First-principles data

DFT-r2SCAN predicts that La2MgPd3Ge4 in #115 has an absorption of a small sphere in water (400 to 700 nm) of 19 μm²/μm³ and an absorption of a small sphere in water (700 to 1350 nm) of 8.0 μm²/μm³.
r2SCAN+rVV10 predicts that WSeS in #164 has a hole mass (in the ab plane) of 0.67 m_e and a hole mass (along c) of 1.6 m_e.